Simulation summary

[rVV10] Mg2VI6 (P-31m) (remark: doubtful): mean electron effective mass = 1.45 electron masses
[BEEF-vdW] ordered Mg0.5Zn0.5O (P4/mmm): calculated band gap = 1.6 eV [experiment: Mg0.5Zn0.5O (alloy): band gap 4.5 eV (film)]
[evGW@r²SCAN] CdAgNaGeSe4 (I-4), +0.5% uniaxial strain along [100]: calculated smallest direct gap = 2.206 eV
[r²SCAN] NiV2Si2 (P4/mbm): density = 5.796 g/cm³, mean distance to the nearest neighbour = 2.344 Å, lattice constant a = 5.963 Å, lattice constant c = 3.492 Å, mean distance from the V site to its 15 nearest neighbours = 2.772 Å
[HSE06] SnAu (P21/m) (remark: doubtful: it includes the strain energy of another functional's geometry): energy relative to the P63/mmc structure = 41.01 meV/atom
[vdW-DF-cx] FeTaF6 (Fm-3m): net magnetic moment = 0.4 μB per atom
[r²SCAN] pyrite-type GeN2, +1.5% biaxial strain in the (001) plane, other dimensions held: calculated band gap = 2.6 eV
[PET-OMat-S+D3(BJ) (machine-learned potential)] NiTiGe (Pnma), +0.75% biaxial strain in the (001) plane (remark: without LO-TO splitting): highest zone-center phonon frequency = 320 cm⁻¹
[DD-RSH-CAM+SOC] ordered FrAuSe0.75S0.25 (Imm2), at 1.5 GPa: calculated smallest direct gap = 3.388 eV
[SG4] Ti3InN (Pm-3m), +3% uniaxial strain along [001]: energy relative to the unstrained cell = 0.410 meV/atom, uniaxial stress, positive in tension = 1.823 GPa
[LDA] Ba2GeTe4 (P21/m): volume = 35 Å³ per atom
[LDA] Ba2AlAu (P3m1), on the lattice of Ba2MgAu: density of states within about 0.2 eV of the Fermi level = 1.187 states/eV per atom, mean Fermi velocity = 2.467 10⁵ m/s
[PET-OMat-S (machine-learned potential)] Pt2Nb (I4/mmm): formation energy = -0.7 eV per atom
[GGA-PBEsol] hafnium diselenide (I-42d): volume = 31 Å³ per atom
[SCAN+rVV10] In2SeBr3Cl (Fmm2): calculated band gap = 1.1 eV
[CHGNet 0.3.0+D3(BJ) (machine-learned potential)] AlSiCN (P3m1), -2.4% biaxial strain in the (0001) plane: energy relative to the unstrained cell = 12.01 meV/atom, mean in-plane stress, positive in tension = -8.341 GPa